DFT results

anatase TiO2 co-doped with 1 B substituting for Ti and 1 interstitial H per 16 formula units, space group P1, fully optimized lattice, most stable atomic arrangement found, axes referred to ideal anatase with a ≤ b
functional: PBEsol
remark: the same calculation in r2SCAN+rVV10 missed its lab check
a-axis soft-mode frequency: 249 cm-1
soft TO mode frequency for E ∥ b: 219 cm-1
soft phonon frequency for polarization along c: 321 cm-1
proportion of the ionic dielectric response along a arising from the soft phonon: 0.29
relative contribution of the soft mode to the lattice dielectric constant along b: 0.16
proportion of the ionic dielectric response along c arising from the soft phonon: 0.12

the gas-phase dissociative ionization e⁻ + Hf(NH2)2(NMe2)2 → Hf(NH2)2(NMe2) + NMe2⁺ (rearranged) + 2 e⁻
functional: B2GP-PLYP-D3(BJ)//ωB97X-D3(BJ)
remark: not checked against measurements
E_th (thermochemical, 0 K): 9.87 eV

bare NiO(100) surface, etch step CH2F2(g) → CH2F (on 1 Ni and 1 O) + F (on 1 Ni) (CH2F2 breaking its C-F bond), 1.38 nm^2 surface supercell
functional: HSE06-D3(BJ)//r²SCAN+rVV10
remark: not checked against measurements; no Hubbard U
E_ads of the reactant prior to reaction (more negative = stronger binding): -0.31 eV
reaction energy ΔE_r from the isolated reactants to the product: -0.18 eV

α-aluminum(III) oxide (R-3c), defect pair of substitutional C on the O site and substitutional Si on the Al site, charge 0, spin 1/2, about C1 symmetry, nucleus: O with 4 Al at 1.86 to 1.97 Å, 2.73 Å from the atom with the most spin
functional: HSE06
a_iso(¹⁷O): -28.1 MHz
A_dip(¹⁷O) (A∥ = A_iso + 2A_dip): -5.84 MHz
¹⁷O C_Q: 2.36 MHz
electric field gradient asymmetry parameter: 0.49
local spin population from Voronoi analysis: 0.040 electrons
s contribution to the site's PAW-sphere spin magnetisation: 0.003 electrons

cleavage of SiHCl3* into SiHCl2* and Cl* on NiSi(111) with Ni/Si termination and 6.9 preadsorbed Cl per nm², cell cross-section 1.16 nm^2
functional: harmonic transition-state theory on rev-vdW-DF2
remark: this method missed its lab check on clean surfaces' barriers; the layer rearranges into a higher form than its reference, and a lower one may exist
decadic logarithm of the forward rate coefficient in s⁻¹ at 200 °C: -9.3
decadic logarithm of the forward rate coefficient in s⁻¹ at 300 °C: -5.7
decadic logarithm of the forward rate coefficient in s⁻¹ at 400 °C: -3.1
log10 of the backward rate constant in site⁻¹ s⁻¹ at 300 °C and unit coverages: -1.9
log10(s_r) at 300 °C, with s_r the reactive sticking coefficient without blocking by the layer: -18.7

reaction Si2Cl6* → 2 SiCl3* on Si-terminated CoSi2(111) precovered with 0.7 iPr-dad per nm², 1.49 nm² cell, iPr-dad: 1,4-diisopropyl-1,4-diazabutadiene
functional: harmonic transition-state theory on RPBE//rev-vdW-DF2
remark: only an estimate, as no saddle converged; may be too fast, as any rise to the separated fragments isn't counted
log10(s_r) at 300 °C, with s_r the reactive sticking coefficient without blocking by the layer: -28.1

Ge (germanium), defect pair of In at a substitutional site and a single vacancy, at the measured lattice, charge 0, spin 1/2, about C2h symmetry, nucleus: Ge with 4 Ge at 2.44 to 2.45 Å, 4.13 Å from the atom with the most spin, mean of 4 alike
functional: DD-PBE0 on HSE06 geometries
remark: probably depends on the cell's size; sensitive to the k-mesh; the isotropic part lacks core polarization
⁷³Ge isotropic HF parameter a: -6.12 MHz
uniaxial part (A∥ − A_iso)/2 of the Ge-73 hyperfine tensor: -0.67 MHz

beta-Ga2O3 (C2/m), Cd on Ga's site, charge 0, spin 1/2, on the Ga site with 6 O at a mean 2.00 Å, about C1 symmetry, nucleus: Cd with 6 O at 2.11 to 2.26 Å, part of the defect, 2.17 Å from the atom with the most spin
functional: PBEsol on HSE06 geometries
local spin population from Voronoi analysis: 0.109 electrons

boron diffusion along the coincidence-site-lattice interface between iridium (111) and nitrogen-terminated TiN(111), 16:13 coincidence cell, rotation angle 13.9°, TiN strained by 0.8% and 0.8%
functional: r2SCAN
remark: this method missed its lab check; an idealized interface
segregation energy referenced to the solute's lowest-energy site in bulk Ir (negative values favor segregation): -1.68 eV

Si (elemental silicon), defect pair of Au at a substitutional site and an interstitial Cr atom, charge -1, spin 2, about Cs symmetry, nucleus: Si with 4 Si at 2.32 to 2.36 Å, 4.83 Å from the atom with the most spin
functional: PBEsol on HSE06 geometries
remark: not a gapped ground state in this method; sensitive to the k-mesh
local spin population from Voronoi analysis: 0.038 electrons

amorphous In-Ga-Zn-O (In:Ga:Zn = 4:1:1), O atom (neighbours In at 2.09 Å (which has 6 O), In at 2.10 Å (5 O), In at 2.11 Å (6 O)), sample 5, generated by quenching, no defect introduced, smeared by 1 eV, energy axis anchored to the peak position measured for ZnO
functional: LAK with a full core hole on r²SCAN geometries
remark: not checked against measurements; a learned potential made the glass
X-ray absorption cross-section σ at O K-edge peak 1 of 2: 1.08 Mb
O K-edge XANES peak height (absolute cross section, 2nd of 2 peaks): 0.74 Mb

Si dangling bond (backed by two Si and one O) with added O near the interface of SiO2 on Si0.75Ge0.25(001) strained to Si, within Si0.75Ge0.25, 0.8 Å from interface no. 2
functional: HSE06
remark: one site in one model; the passivant also bonds to other atoms
net spin magnetic moment in charge state -1: 0.00 μ_B
shortest interatomic distance from the O atom to a bonded neighbour, Si, charge state -1: 1.638 Å
q_IAO(O), charge state -1: -0.91 e

TaSi2 (tantalum disilicide) (P6_222), substitutional K on the Si site, rich limits from the elemental reference phases or the onset of spontaneous vacancy formation, neglecting secondary compound phases
functional: RPBE on r²SCAN geometries
remark: not checked against measurements
dissolution energy of K from bulk K (Ta-rich): 6.02 eV
dissolution energy of K from bulk K (Si-rich): 6.68 eV

amorphous In-Ga-Zn oxide (In:Ga:Zn = 1:4:1), 10 non-hydroxyl O atoms (those within 4 Å of the defect) at interstitial H (charge +1; as a hydroxyl; nearest metals Ga at 2.3 Å, Ga at 2.4 Å, Zn at 2.5 Å, Zn at 2.6 Å and Ga at 3.1 Å)
functional: r2SCAN
remark: not checked against measurements; a learned potential made the glass; without the cell's charged background, about 0.2 eV higher per unit of positive charge
average O 1s XPS binding-energy shift (initial-state approximation, referenced to the same atoms without the defect): 0.20 eV

monoclinic zirconium(IV) oxide, defect pair of substitutional F on the O site and substitutional N on the O site, charge +1, spin 1/2, on the O site with 3 Zr at a mean 2.09 Å and the O site with 3 Zr at a mean 2.09 Å, about C1 symmetry, nucleus: Zr with 6 O at 2.06 to 2.30 Å and 1 N at 2.15 Å, 2.15 Å from the atom with the most spin
functional: HSE06
remark: this charge is never the stable one; the isotropic part is numerically unsure by about 3 MHz; the isotropic part lacks core polarization
⁹¹Zr hyperfine interaction tensor eigenvalue closest to zero: 10.6 MHz
⁹¹Zr principal hyperfine coupling constant of intermediate magnitude: 15.6 MHz
⁹¹Zr principal hyperfine coupling constant of largest magnitude: 16.4 MHz

HfSSe on ZrS2 with the S plane at the interface (S-Hf-Se upward), AbC CbA stacking, stacking listed bottom to top, anions in uppercase, layers strained to a common in-plane lattice constant
functional: r²SCAN+rVV10
remark: not checked against measurements
relative energy ΔE (reference: AbC AcB stacking): 63.09 meV per unit cell
vertical distance between the nearest atomic planes of adjacent layers: 3.578 Å
electrostatic potential step Δφ across the slab (vacuum above minus below): -18.9 mV